Calculations on an intact Si–Si bond near the interface between SiO$_{2}$ and relaxed Si$_{0.5}$Ge$_{0.5}$(001) (0.7 Å from interface 2 on the Si$_{0.5}$Ge$_{0.5}$ side) with TASK (remark: one site in one model; shallow levels aren't counted) yield an equilibrium defect charge state across the full band gap of Si$_{0.5}$Ge$_{0.5}$ of 0.00 e.